Computed values

Task: estimate the r2SCAN-D4//ωB97X-D3(BJ) result for electron-impact ion-pair formation from gas-phase ZrCl$_{3}$I giving ZrCl$_{2}$I⁺ and Cl⁻ (remark: not checked against measurements).
Answer: thermodynamic threshold energy at 0 K 8.97 eV

Task: estimate the ωB97X-D3(BJ) result for gaseous NbF4(NCO)⁺ (doublet, cation of: tetrafluoro(isocyanato)niobium).
Answer: Hirshfeld charge q(Nb) 1.30 e, charge on each fluorine atom by Hirshfeld partitioning -0.15 e, Hirshfeld charge on the isocyanato ligand 0.29 e, Hirshfeld spin population ρ$_{spin}$(Nb) 0.01, Hirshfeld spin population per F atom 0.00 and Hirshfeld spin population on the isocyanato ligand 0.97

Q: What does PBEsol ΔSCF on r2SCAN+rVV10 geometries give for an N atom (bonded to 3 C, and to Cu of the surface) of intact adsorbed NMe3 on adsorbate-free Cu (111) facet (coverage 1.14 per nm²) (remark: its lab check passed, but had no case like this)?
A: The binding energy E$_{b}$ of the nitrogen 1s level with respect to the Fermi energy after calibration to one experimental line is 400.03 eV.

Task: estimate the LAK on r2SCAN geometries result for an In atom (bonded to 5 O; 3.85 Å from the defect) at an O vacancy (charge +2; the missing O was bonded to 2 In and 1 Ga; nearest metals In at 2.1 Å, Ga at 2.4 Å, In at 2.8 Å, In at 3.1 Å and In at 3.5 Å) in amorphous indium gallium oxide with an atomic In:Ga ratio of 3:1 (remark: such values missed their lab check, which had only other elements; a learned potential made the glass; includes a lasting rearrangement of the glass).
Answer: ¹¹⁵In NQCC (C_Q) 232 MHz

Task: estimate the HSE06 ΔSCF on r2SCAN+rVV10 geometries result for a C atom (bonded to 3 H and O) of intact adsorbed MeOH on hydroxylated monoclinic HfO$_{2}$ ($\bar{1}$11) facet with 2.3 terminal OH and 2.3 μ-OH groups per nm² (coverage 0.76 per nm²) (remark: its lab check passed, but had no case like this).
Answer: C 1s BE (vs. E$_{vac}$ of the adsorbate-free surface, one-point calibration to experiment) 291.62 eV

Task: estimate the RPBE on r2SCAN geometries result for substitutional Hf solute on the W site at a coherent (112) twin boundary in wolfram (space group Im$\bar{3}$m, No. 229) (remark: not checked against measurements).
Answer: ΔE$_{seg}$ (site adjacent to the fault plane, nearest position, negative = segregation favored) -0.075 eV

Q: What does r2SCAN+rVV10 give for a rhombohedrally stacked H-MoTe$_{2}$ bilayer (AbA/BcB from bottom to top) (at +1% biaxial strain, sites lettered from the bottom, anions in capitals) (remark: not checked against measurements)?
A: The valence band maximum at the Γ point with respect to the top-surface vacuum level is -5.039 eV, the wavefunction weight on layer 1 from the bottom at the valence band edge E$_{v}$ is 47 %, the wavefunction weight on layer 2 from the bottom at the valence band edge E$_{v}$ is 53 %, the conduction band minimum at K relative to the top vacuum level is -4.078 eV, the layer-projected weight of the conduction band minimum (CBM) on layer 1 from the bottom is 100 % and the layer-projected weight of the conduction band minimum (CBM) on layer 2 from the bottom is 0.00 %.

Task: estimate the HSE06 on r2SCAN geometries result for an In atom (bonded to 5 O; to 6 O without the defect; 2.45 Å from the defect) at an O vacancy holding one H (charge +1; as H on metal; the missing O was bonded to 3 In and 1 Ga; nearest metals Ga at 1.9 Å, In at 2.5 Å, In at 2.5 Å, In at 2.6 Å and Ga at 3.3 Å) in low-density a-InGaZnO$_{4}$ model with ρ = 5.53 g·cm⁻³ (remark: such values missed their lab check, which had only other elements; a learned potential made the glass).
Answer: ¹¹⁵In NQCC (C_Q) 440 MHz

Q: What does r2SCAN+rVV10 give for the reaction Mo(NtBu)2(NMe2)2 → Mo(NtBu)2(NMe2)* + NMe2* (Mo(NtBu)2(NMe2)2 = bis(tert-butylimido)bis(dimethylamido)molybdenum) on bare (0001) face of ruthenium (1.57 nm² cell) (remark: not checked against measurements)?
A: The final-state energy with products adsorbed, relative to reactants at infinite separation is -4.79 eV.

Q: What does DFT (r2SCAN) give for an In atom (bonded to 5 O; 2.54 Å from the defect) at interstitial H (charge +1; as a hydroxyl; nearest metals In at 2.5 Å, In at 2.5 Å, In at 2.7 Å, In at 2.8 Å and In at 2.9 Å) in In$_{2}$O$_{3}$ in the amorphous phase (remark: not checked against measurements; a learned potential made the glass; without the cell's charged background, about 0.2 eV higher per unit of positive charge; with the core hole its sign may differ)?
A: The initial-state In 1s binding energy relative to the average for indium in the defect-free film is -0.13 eV and the defect-induced initial-state shift in the In 1s binding energy of the same atom is 0.17 eV.

Task: estimate the PBE0-D3(BJ)//ωB97X-D3(BJ) result for gaseous Mo(NtBu)2Cl⁻ (singlet, anion of: bis(tert-butylimido)chloromolybdenum).
Answer: electronic energy difference (triplet minus singlet) 0.11 eV

Task: estimate the a collision-limit estimate on r2SCAN-D4//PBE0-D3(BJ) result for the gas-phase reaction HfCl3(SMe) → HfCl3 + SMe (remark: not checked against measurements).
Answer: log10 of the upper limit to the high-pressure-limit rate constant (s⁻¹) at 200 °C -22.0, log10 of the upper limit to the high-pressure-limit rate constant (s⁻¹) at 300 °C -15.0 and log10 of the upper limit to the high-pressure-limit rate constant (s⁻¹) at 400 °C -10.1